Formula & Symmetry & Case & Method & Result \\
\hline
Sr3In2O4Te2 & R-3m & - & rVV10 & lattice constant a 3.655 Å; lattice constant c 59.56 Å; density 5.867 g/cm³; mean distance to the nearest neighbour 2.683 Å; shortest distance from Sr to its first shell of neighbours 2.550 Å; longest distance from Sr to its first shell of neighbours 2.593 Å \\
C₂₄H₁₂Cl₄N₄O₂S₈ & P1̄ & under 6 GPa & r2SCAN+D3(BJ) & longest distance from S to its first shell of neighbours 1.735 Å; change in volume -17.76 % \\
urea phase I (CH₄N₂O) & - & under 2 GPa & HSE06+D3 & lowest optical phonon at the zone centre (negative if imaginary) 31.70 cm⁻¹ \\
YLuK₂F₈ & P4/mmm & - & PBEsol & hole mass (harmonic mean over directions) 2.621 m_e \\
L12 PtNi₃ & Pm3̄m & spin polarisation off & HSE06 & calculated band gap 0.00 eV \\
CdBe₄S₃Te₂ & Imm2 & - & HSE06 & volume 19.3 Å³ per atom \\
ordered Na₀.₅Li₀.₅RuSe₃ & C2 & - & r2SCAN & density 5.501 g/cm³; mean distance to the nearest neighbour 2.507 Å; lattice constant a 6.189 Å; lattice constant b 10.63 Å; lattice constant c 6.553 Å; β of the conventional cell 98.84 ° \\
Cr₂AuSe₄ & Fd3̄m & AFM ↑↑↓↓ & PBEsol & mean distance to the nearest neighbour 2.492 Å \\